Simulation summary

formula & case & method & remark & result \\
\hline
neutral Sr atom interacting with a second neutral Sr atom in vacuum & lowest-energy state found, with respect to the isolated atoms & scalar-relativistic Hartree-Fock & not checked against measurements & V(r = 2.2 Å) 6.671 eV; V(r = 2.4 Å) 4.467 eV; V(r = 2.6 Å) 3.182 eV; V(r = 2.8 Å) 2.225 eV; V(r = 3 Å) 1.533 eV; V(r = 3.25 Å) 0.949 eV \\
an isolated pair of neutral Cs and Lu atoms & lowest electronic state found, relative to the separate atoms & scalar-relativistic ωB97M-V & not checked against measurements & V(r = 2.6 Å) 1.136 eV; V(r = 2.8 Å) 0.513 eV; V(r = 3 Å) 0.188 eV; V(r = 3.25 Å) 0.017 eV \\
isolated neutral Rh–Ag atom pair & lowest-energy state found, with respect to the isolated atoms & scalar-relativistic LDA & not checked against measurements & V(r = 2.4 Å) -2.514 eV \\
isolated neutral Sc–Ir atom pair & lowest-energy state found, with respect to the isolated atoms & scalar-relativistic MP2 & not checked against measurements; lacks spin-orbit coupling, which matters here; far from CCSD(T), as second order isn't enough & V(r = 1.4 Å) 10.60 eV; V(r = 1.5 Å) 2.473 eV; V(r = 1.6 Å) -2.387 eV; V(r = 1.8 Å) -6.493 eV \\